formula  space group  functional  remark  highest phonon wavenumber at q = 0 (without LO–TO splitting) [cm-1]
BaSrZr2O6  Imm2  HISS  without LO-TO splitting  829